DFT results

Formula, Symmetry, System, Theory, Mean screening shift of the Se 3d5/2 core level [eV]
BaZrSe₃ (barium zirconium selenide), "Pnma, orthorhombic", element: Se, r2SCAN, 0.54